amorphous SiO₂ surface bearing 4.1 OH groups per nm², reaction O-[C3H9Si]* + Ir(acac)3 → O-Ir(acac)2* + [C3H9Si]acac (Ir(acac)3 = tris(acetylacetonato)iridium) at a full inhibitor layer of (dimethylamino)trimethylsilane (bound by SiMe3(NMe2) + H* → SiC3H9* + C2H7N; 2.8 per nm²), 1.45 nm² cell
functional: HSE06-D3(BJ)//r2SCAN+rVV10
remark: not checked against measurements; from a constrained structure, not a true saddle; one patch of a glass that a learned potential made; the slab has a lower form
transition-state energy referenced to the reactants at infinite separation: 4.42 eV